Calculated properties

Within r²SCAN+rVV10, Ni2PtW [I-4m2] is found to have a formation enthalpy of -0.17 eV per atom.

In3Cu2La [P6/mmm] was studied in GGA-PBEsol, where its formation enthalpy equals -0.26 eV per atom.

Within rSCAN, In2CdPt9 [P-3m1] (remark: doubtful: it includes the strain energy of another functional's geometry) is found to have a formation enthalpy of -0.36 eV per atom.

Fe5As [Cmmm] was studied in rMS-RPBEl (remark: doubtful: it includes the strain energy of another functional's geometry), where its formation enthalpy equals -0.03 eV per atom.

Pt3PdSe4 [C2/m] was studied in optB88-vdW (remark: doubtful: it includes the strain energy of another functional's geometry), where its formation enthalpy equals -0.09 eV per atom.

Within HSE06, SnNiNb [F-43m] is found to have a formation enthalpy of -0.21 eV per atom.

HfNa2F6 [P-62m] was studied in GGA-PBEsol, where its formation enthalpy equals -3.36 eV per atom.

CuGePTe [R3m] was studied in GGA-PBEsol, where its formation enthalpy equals 0.02 eV per atom.

Ba4As2ClBr [P2/m] was studied in LDA (remark: doubtful: it includes the strain energy of another functional's geometry), where its formation enthalpy equals -1.73 eV per atom.

Ti2C [Pbcn] was studied in rMS-RPBEl (remark: doubtful: it includes the strain energy of another functional's geometry), where its formation enthalpy equals -0.65 eV per atom.

Ga4HgZnAg2Y2 [C222] was studied in HSE06, where its formation enthalpy equals -0.44 eV per atom.

Ca2SrTe3 [P-3m1] was studied in GGA-PBEsol, where its formation enthalpy equals -1.68 eV per atom.

AuScS2 [P3m1] was studied in RPA@r²SCAN, where its formation enthalpy equals -1.26 eV per atom.

CaAg2Cl4 [C2/m] was studied in MACE-MPA-0 (machine-learned potential), where its formation enthalpy equals -1.40 eV per atom.

Within HSE06, Zn2Ca3P4 [C2/m] is found to have a formation enthalpy of -0.95 eV per atom.

Within r²SCAN, Au3Sr2Si [Pmm2] is found to have a formation enthalpy of -0.73 eV per atom.